Task: estimate the r²SCAN + Boltzmann transport with a constant mean free path result for KHg2-type Al₂Sr (at the r2SCAN equilibrium geometry, lattice constants ordered a < c < b) (remark: this method missed its lab check; the bands' parts of the mean Hall coefficient nearly cancel, so unequal scattering could change even its sign; so anisotropic that a polycrystal's value can lie far from the mean).
Answer: apparent carrier density from the size of the mean Hall coefficient at 295 K 1.58 ×10²² cm⁻³ and Hall mobility at 295 K per nm of mean free path 0.738 cm²/(V s)

Q: What does PBEsol + Boltzmann transport with a constant mean free path give for Rh₃La in P6₃/mmc (r2SCAN-optimized geometry) (remark: the same calculation in r2SCAN missed its lab check)?
A: The apparent carrier density from the size of the mean Hall coefficient at 295 K is 8.37 ×10²² cm⁻³ and the Hall mobility at 295 K per nm of mean free path is 0.560 cm²/(V s).

Task: estimate the PBEsol + Boltzmann transport with a constant mean free path result for PtZr₆Sb₂ in P-62m (r2SCAN-optimized geometry) (remark: the same calculation in r2SCAN missed its lab check; so anisotropic that a polycrystal's value can lie far from the mean).
Answer: apparent carrier density from the size of the mean Hall coefficient at 295 K 0.985 ×10²² cm⁻³ and Hall mobility at 295 K per nm of mean free path 3.63 cm²/(V s)

Task: estimate the r²SCAN + spin-orbit coupling + Boltzmann transport with a constant mean free path result for Tl₃Ca in Pm-3m (r2SCAN-optimized geometry) (remark: the same calculation in r2SCAN missed its lab check).
Answer: apparent carrier density from the size of the mean Hall coefficient at 295 K 2.51 ×10²² cm⁻³ and Hall mobility at 295 K per nm of mean free path 1.56 cm²/(V s)

Task: estimate the LAK + Boltzmann transport with a constant mean free path result for AgLi₂Ge in R-3m (r2SCAN-optimized geometry) (remark: the same calculation in r2SCAN missed its lab check; so anisotropic that a polycrystal's value can lie far from the mean).
Answer: apparent carrier density from the size of the mean Hall coefficient at 295 K 1.46 ×10²² cm⁻³ and Hall mobility at 295 K per nm of mean free path 1.86 cm²/(V s)

Task: estimate the LAK + Boltzmann transport with a constant mean free path result for Nb₃B₄ in Immm (structure optimized with r2SCAN, axes chosen so that c > b > a) (remark: the same calculation in r2SCAN missed its lab check).
Answer: apparent carrier density from the size of the mean Hall coefficient at 295 K 4.45 ×10²² cm⁻³ and Hall mobility at 295 K per nm of mean free path 1.32 cm²/(V s)

Q: What does LAK + Boltzmann transport with a constant mean free path give for IrLaSi₃ in I4mm (r2SCAN-optimized geometry) (remark: the same calculation in r2SCAN missed its lab check)?
A: The apparent carrier density from the size of the mean Hall coefficient at 295 K is 3.76 ×10²² cm⁻³ and the Hall mobility at 295 K per nm of mean free path is 0.864 cm²/(V s).

Task: estimate the HSE06 + Boltzmann transport with a constant mean free path result for ZrTe₃ in P2₁/m (at the r2SCAN equilibrium geometry, lattice constants ordered b < a < c) (remark: the same calculation in r2SCAN missed its lab check; without dispersion, so weakly bound layers or chains may lie too far apart; so anisotropic that a polycrystal's value can lie far from the mean; numerically unsure, as it hardly conducts in one direction).
Answer: apparent carrier density from the size of the mean Hall coefficient at 295 K 0.147 ×10²² cm⁻³

Task: estimate the LAK + Boltzmann transport with a constant mean free path result for Ru7B3 in P63mc (r2SCAN structure) (remark: the same calculation in r2SCAN missed its lab check).
Answer: apparent carrier density from the size of the mean Hall coefficient at 295 K 2.55 ×10²² cm⁻³ and Hall mobility at 295 K per nm of mean free path 1.62 cm²/(V s)

Q: What does LAK + Boltzmann transport with a constant mean free path give for SnPd₂ in Pnma (at the r2SCAN equilibrium geometry, lattice constants ordered b < a < c) (remark: the same calculation in r2SCAN missed its lab check)?
A: The apparent carrier density from the size of the mean Hall coefficient at 295 K is 5.65 ×10²² cm⁻³ and the Hall mobility at 295 K per nm of mean free path is 0.785 cm²/(V s).

Q: What does HSE06 + Boltzmann transport with a constant mean free path give for AuTl2 in I4/mcm (r2SCAN structure) (remark: the same calculation in r2SCAN missed its lab check)?
A: The apparent carrier density from the size of the mean Hall coefficient at 295 K is 2.97 ×10²² cm⁻³ and the Hall mobility at 295 K per nm of mean free path is 1.32 cm²/(V s).

Task: estimate the r²SCAN + spin-orbit coupling + Boltzmann transport with a constant mean free path result for CdTi₂ in I4/mmm (r2SCAN-optimized geometry) (remark: the same calculation in r2SCAN missed its lab check).
Answer: apparent carrier density from the size of the mean Hall coefficient at 295 K 2.04 ×10²² cm⁻³ and Hall mobility at 295 K per nm of mean free path 1.56 cm²/(V s)